Formula & Symmetry & Case & Method & Remark & Critical engineering shear strain at the stress peak [%] \\
\hline
cubic GaP & F-43m & pure shear stress on the (111) plane in the [-1-12] direction & RPBE & not checked against measurements & 29.4 \\
hexagonal VSi$_{2}$ & P6$_{2}$22 & C40-type, sheared along [01-10] on the (0001) plane, remaining stresses relaxed to zero & r2SCAN & not checked against measurements & 21 \\
hexagonal Be & P6$_{3}$/mmc & pure shear stress on the (10-10) plane in the [-12-10] direction & RPBE & not checked against measurements & 15.7 \\
cubic NbC & Fm-3m & pure shear stress on the (110) plane in the [1-10] direction & PBEsol & not checked against measurements; in r2SCAN an instability sets in before the peak & 21 \\
tetragonal TiAl & P4/mmm & L1₀ structure, shear on the (001) plane in the [110] direction, all other stress components relaxed & RPBE & not checked against measurements; in r2SCAN an instability sets in before the peak & 24.5 \\
tetragonal BaTiO$_{3}$ & P4mm & tetragonal perovskite, sheared along [100] on the (011) plane, otherwise stress-free & PBEsol & not checked against measurements; in r2SCAN the structure is unstable, or nearly so, even before it's strained; the structure may change to another form before the highest stress; earlier instabilities weren't tested & 17.5 \\
cubic Pd & Fm-3m & pure shear stress on the (111) plane in the [-1-12] direction & RPBE & not checked against measurements; in r2SCAN an instability sets in before the peak & 28 \\
hexagonal Re & P6$_{3}$/mmc & pure shear stress on the (0001) plane in the [2-1-10] direction & r2SCAN & not checked against measurements; in r2SCAN the structure is unstable, or nearly so, even before it's strained; earlier instabilities weren't tested & 13 \\
InAs & F-43m & in shear on (111) along [1-10], other stresses relaxed & RPBE & not checked against measurements & 33.3 \\
cubic RuSi & Pm-3m & pure shear stress on the (112) plane in the [-1-11] direction & r2SCAN & not checked against measurements; in r2SCAN an instability sets in before the peak & 21 \\
cubic Fe & Im-3m & pure shear stress on the (110) plane in the [001] direction & r2SCAN & not checked against measurements; functionals differ widely for this metal; in PBEsol an instability sets in before the peak & 22.7 \\
CoAl & Pm-3m & in shear on (123) along [-1-11], other stresses relaxed & PBEsol & not checked against measurements & 35 \\
hexagonal WC & P-6m2 & WC-type, (0001)[2-1-10] shear, other stress components relaxed & r2SCAN & not checked against measurements; in r2SCAN an instability sets in before the peak & 24.5 \\
hexagonal NbSi$_{2}$ & P6$_{2}$22 & C40-type, sheared along [0001] on the (11-20) plane, remaining stresses relaxed to zero & r2SCAN & not checked against measurements; in r2SCAN an instability sets in before the peak & 21 \\
hexagonal Hf & P6$_{3}$/mmc & pure shear stress on the (0001) plane in the [2-1-10] direction & PBEsol & not checked against measurements & 17.5 \\
cubic ZrN & Fm-3m & pure shear stress on the (001) plane in the [100] direction & RPBE & not checked against measurements & 28 \\
tetragonal VAl$_{3}$ & I4/mmm & tI8 D0₂₂, shear loading on (001) toward [010], all other stresses relaxed & r2SCAN & not checked against measurements; in r2SCAN an instability sets in before the peak & 26.8 \\